First-principles data

PBEsol (partly with r2SCAN force constants) + T-matrix and Boltzmann transport run on 3C-SiC in F-43m, Cr on Si's site, neutral, 2 unpaired electrons (remark: the same calculation in r2SCAN missed its lab check; leaves out scattering by the defect's spin or reorientation; may not be converged in the phonon mesh; from a small supercell, whose images affect the defect strongly) finished: κ_lat(300 K) at a defect concentration of 1×10¹⁷ cm⁻³ = 482 W/m·K, lattice component of the thermal conductivity at room temperature with 1 × 10¹⁸ defects per cm³ = 473 W/m·K, lattice thermal conductivity (LTC) with 1 × 10^19 defects/cm^3 at room temperature = 416 W/m·K, 300 K lattice thermal conductivity at a defect density of 1E20 cm-3 = 262 W/m·K, 300 K lattice thermal conductivity at a defect density of 1E21 cm-3 = 124 W/m·K